formula & case & functional & remark & result \\
\hline
the reaction Ru(EtCp)(dmpd)* → Ru(dmpd)* + (EtCp)* on Ru(10-15) precovered with 5.9 O per nm² & 1.69 nm² cell, dmpd: 2,4-dimethylpentadienyl & harmonic transition-state theory on optB88-vdW//rev-vdW-DF2 & the same calculation in rev-vdW-DF2 missed its lab check on clean surfaces' barriers; the barrier may be far too high, as the path may not begin at the reactant's lowest pose; the layer rearranges into a higher form than its reference, and a lower one may exist; the search may have missed a lower arrangement of the layer; may be too fast, as any rise to the separated fragments isn't counted & log10 of the reaction probability per collision from the gas (300 °C, if the layer doesn't block it) 0.0 \\
reaction MoCp(CO)2(NO)* → Mo(CO)2(NO)* + (Cp)* on Mo(321) precovered with 10.8 H per nm² & 1.67 nm² cell & harmonic transition-state theory on r2SCAN+rVV10//rev-vdW-DF2 & the same calculation in rev-vdW-DF2 missed its lab check on clean surfaces' barriers; the barrier may be far too high, as the path may not begin at the reactant's lowest pose; only an estimate, as no saddle converged; may be too fast, as any rise to the separated fragments isn't counted & log10 of the reaction probability per collision from the gas (300 °C, if the layer doesn't block it) 0.0 \\
O$_{2}$* → 2 O* on MeCp-precovered Rh(111) (1.9 MeCp nm⁻²) & 1.57 nm² cell & harmonic transition-state theory on optB88-vdW//rev-vdW-DF2 & the same calculation in rev-vdW-DF2 missed its lab check on clean surfaces' barriers; any barrier to entering the layer is left out & log10 of the reaction probability per collision from the gas (300 °C, if the layer doesn't block it) 0.0 \\
splitting of SiH$_{3}$OC(CH$_{3}$)(CHC(CH$_{3}$)(O))* on Ir(100) into co-product adsorbates acetylacetonate (acac*) and SiH$_{3}$* & acac: acetylacetonate & harmonic transition-state theory on optB88-vdW//rev-vdW-DF2 & the same calculation in rev-vdW-DF2 missed its lab check on barriers; the path may rise further; it probably has a faster way to split; only an estimate, as no saddle converged; a reactant or product has no intact minimum; further bonds break past the saddle & log10 of the reaction probability per collision from the gas (300 °C) 0.0 \\
Co(CH$_{2}$CHCH$_{2}$)(CO)$_{3}$* → Co(CH$_{2}$CHCH)(CO)$_{3}$* + H* on Cl-precovered Co/Si-terminated CoSi(100) (6.4 Cl/nm²) & 1.56 nm² cell & harmonic transition-state theory on RPBE//rev-vdW-DF2 & the barrier may be too high, as the path starts above the reactants' lowest state; the surface itself rearranges; the layer rearranges into a higher form than its reference, and a lower one may exist; any barrier to entering the layer is left out; may be too fast, as any rise to the separated fragments isn't counted & log10 of the reaction probability per collision from the gas (300 °C, if the layer doesn't block it) -30.3 \\